First-principles data

PBE gives O1 Zn1 (20 GPa) a calculated energy band gap of 0.89 eV. In experiments on O1 Zn1 (wurtzite, P63mc) at ambient pressure, the band gap is 3.37 eV.
LDA predicts that LiGaOTe (P3m1) has a calculated energy band gap of 0.00 eV.
mBJ gives ordered Sc₀.₅Al₀.₅N (C2/m, monoclinic) (+3% equibiaxial strain in (001), other strain components zero) a calculated energy band gap of 1.71 eV.
revPBE predicts that Au3 Si2 Zn3 (Pmmm, orthorhombic) (8 GPa) has a calculated energy band gap of 0.00 eV.